Q: What does r2SCAN give for a Zn atom (with a share of the trapped electrons; neighbours O at 1.89 and 1.94 Å; nearest metal Ga at 2.54 Å; 1.62 Å from the defect) at an O vacancy (charge 0; the missing O was bonded to 2 Ga and 1 Zn; nearest metals Zn at 1.6 Å, Ga at 1.8 Å, Ga at 1.8 Å, Zn at 3.2 Å and In at 3.4 Å) in melt-quenched amorphous InGaZnO4 (quench rate 270 K/ps) (remark: not checked against measurements; a learned potential made the glass; with the core hole its sign may differ)?
A: The initial-state Zn 1s core-level binding energy shift relative to the Zn average in the defect-free film is 1.74 eV and the Zn 1s binding energy shift in the initial-state approximation, relative to the same atom without the defect is 0.92 eV.